Calculated properties

Q: What does rev-vdW-DF2 give for an ordered monolayer of the amine C18H39N (R-NH2 → RNH2*, R = octadecyl) on bare Ag(111) surface (coverage 4.63 molecules nm⁻², 1 per surface cell) (remark: this kind of calculation missed its lab check)?
A: The film thickness from the topmost atom of the uncoated substrate to the topmost atom of the monolayer, ignoring hydrogen is 20.8 Å.